Computed values

compound; space group; case; functional; E_strain [meV/atom]; σ (uniaxial, tension positive) [GPa]
AlGa₂Sb₃; I4̄m2, tetragonal; +3.6% uniaxial strain along [100], other dimensions held; PET-OMat-S (machine-learned potential); 9.984; 2.837